{"compound": "CuNbTe2", "space_group": "P63mc", "method": "r2SCAN", "weight gain in the first step of magnesium uptake [%]": 3.9}